Computed values

| Compound | System | Functional | Remark | Fermi contact term of the C-13 hyperfine interaction on the highest-spin-density atom, charge state -2 [MHz] |
|---|---|---|---|---|
| Si vacancy near the interface of SiO2 on 4H-SiC(11-20) | 4-fold C-coordinated site in 4H-SiC, 6.8 Å away from interface 2 | hybrid DFT (HSE06) | one site in one model; this method missed its lab check | 62.7 |